two-step (AB) thermal ALD of Ir on single-crystal Ir(111), A = IrH(CO)4, B = CH3CH2OH (doses: 10 Pa for 2 s then 100 Pa for 10 s, with 5 s purges) was studied in a mean-field microkinetic model on RPBE//rev-vdW-DF2 (worse than guessing on published processes) (remark: this model missed its lab check; the model has no sink for the precursor's carbon, so any that stays limits growth; unlimited, CVD-like growth from an endless supply of gas), where its net Ir growth per cycle at 100 °C equals 5.0 atoms/nm².